Computed values

[r²SCAN] GaCu4Lu (Cmmm): bulk resistivity at room temperature = 9.5 uOhm cm
[r²SCAN] TiNbSnC (P-3m1): bulk resistivity at room temperature = 21.8 uOhm cm
[r²SCAN] AgCdTi4 (P4/mmm): bulk resistivity at room temperature = 45.7 uOhm cm
[GGA-PBEsol] T′-CuLa2O4 (I4/mmm), under biaxial strain of +2% in the (001) plane, other dimensions fixed: bulk resistivity at room temperature = 49.2 uOhm cm
[GGA-PBEsol] GaSrCaSi (Amm2): bulk resistivity at room temperature = 51.6 uOhm cm
[r²SCAN] ordered W0.75Mo0.25 (Cmmm): bulk resistivity at room temperature = 6.0 uOhm cm
[GGA-PBEsol] Mo2Ta2CN3 (Pmm2): bulk resistivity at room temperature = 17.3 uOhm cm
[r²SCAN] Mo2Nb2CN3 (Pm): bulk resistivity at room temperature = 20.1 uOhm cm
[GGA-PBEsol] EuGe2-type BaSi2, at 6 GPa: bulk resistivity at room temperature = 23.3 uOhm cm
[r²SCAN] MgCuGa (P-62m): bulk resistivity at room temperature = 11.9 uOhm cm
[GGA-PBEsol] alpha-Ti, -1.6% strain applied along the [1-100] axis: bulk resistivity at room temperature = 49.0 uOhm cm [experimental value: unstrained Ti (hcp, P63/mmc): resistivity 43.5 μΩ cm (298 K)]
[GGA-PBEsol] VMo2WC4 (Pmm2): bulk resistivity at room temperature = 22.5 uOhm cm
[r²SCAN] TiNb2Sb (Ama2) (remark: doubtful): bulk resistivity at room temperature = 133.0 uOhm cm
[r²SCAN] MgSc3Cu2 (P4/mmm): bulk resistivity at room temperature = 33.0 uOhm cm
[GGA-PBEsol] Sc3PtGa3Si2 (P-62m): bulk resistivity at room temperature = 52.0 uOhm cm
[GGA-PBEsol] Nb3Ta2HfN6 (P-6m2): bulk resistivity at room temperature = 23.7 uOhm cm
[r²SCAN] TaRu2Co (P4/mmm): bulk resistivity at room temperature = 13.6 uOhm cm
[r²SCAN] AgZnZr (P4/nmm): bulk resistivity at room temperature = 34.6 uOhm cm
[r²SCAN] Zr4B2TeSe (P-6m2), on the lattice of Zr4C2TeSe: bulk resistivity at room temperature = 34.9 uOhm cm
[r²SCAN] LaZn3Al (I4mm): bulk resistivity at room temperature = 18.5 uOhm cm
[GGA-PBEsol] KBaTi2O6 (Pmm2): bulk resistivity at room temperature = 56.6 uOhm cm
[r²SCAN] Al3NiCa3Si2 (P-62m): bulk resistivity at room temperature = 37.6 uOhm cm
[GGA-PBEsol] WV (Cmmm), keeping the TaW lattice: bulk resistivity at room temperature = 15.5 uOhm cm
[r²SCAN] Mo, -1.5% strain applied along the [001] axis: bulk resistivity at room temperature = 5.3 uOhm cm [experimental value: unstrained Mo (bcc, Im-3m): resistivity 5.2 μΩ cm (273 K)]
[r²SCAN] AgZn3 (P-6m2): bulk resistivity at room temperature = 6.7 uOhm cm
[r²SCAN] AlHf4SiC2 (P-6m2), keeping the Ti4AlSiC2 lattice: bulk resistivity at room temperature = 15.3 uOhm cm
[GGA-PBEsol] In4N3As (Pmm2) (remark: doubtful): bulk resistivity at room temperature = 180.0 uOhm cm
[r²SCAN] TiZrSi (P-62m): bulk resistivity at room temperature = 36.2 uOhm cm
[GGA-PBEsol] Sn2Ir (Fm-3m): bulk resistivity at room temperature = 15.9 uOhm cm
[GGA-PBEsol] Al3ZnTi3Si2 (P-62m) (remark: doubtful): bulk resistivity at room temperature = 130.7 uOhm cm
[r²SCAN] body-centered cubic V, +1.5% strain along [111], no Poisson relaxation (remark: doubtful): bulk resistivity at room temperature = 34.0 uOhm cm [experimental value: unstrained V (Im-3m): resistivity 20.1 μΩ cm (298 K)]
[r²SCAN] ordered Zr0.5Ti0.5ZnSi2 (P4mm): bulk resistivity at room temperature = 42.7 uOhm cm